At the PBE level, v_N⁰ in boron nitride (space group I4̄m2) (-2% biaxial strain in the (001) plane, 32-atom supercell) shows a mean outward displacement of first-shell atoms from the defect site of -0.004 angstrom and a maximum host-atom displacement of 0.117 angstrom.
According to r2SCAN, the (0001) face of tellurium (space group P3₁21) (6.0 Å thick) has an E_vac − E_VBM of 5.85 eV. In experiments on Te (P3121), the ionisation energy is 4.9 eV (photoemission threshold).
According to PBEsol, S_Br in K₄Br₃Cl (space group Im3̄m) (on 1 of 12 sublattice sites) has a ΔE_sub of 3.11 eV.
According to PBE, the (010) face of GaAlAs₂ (space group Pmc2₁) (13.8 Å thick) has an EA of 3.65 eV.
According to PBEsol, the (11-20) surface of InGa4Sb5 (space group R3m) (4.4 Å film) has an EA of 3.89 eV.
According to PBE, W_Ta in VTaC₂ (space group P4/mmm) (on 1 of 8 sublattice sites) has a near-Fermi-level density of states (DOS, window half-width ≈ 0.4 eV) of 0.524 states/eV per atom.
At the r²SCAN+D3(BJ) level, Al₄SbAs₃ (space group P4̄3m) shows a formation enthalpy of -0.47 eV atom⁻¹.
According to PBE, Ni₂InSb (space group Pmn2₁) has a V/N of 17.1 Å³/atom.